bcc Mo Σ13 (431)[-111] symmetric tilt grain boundary containing Ta, Mo-site substitution at the loosest site, GB area per solute 1.01 nm² by DFT-r2SCAN (remark: this method missed its lab check) => segregation energy from a substitutional site in bulk Mo (negative if bound) -0.21 eV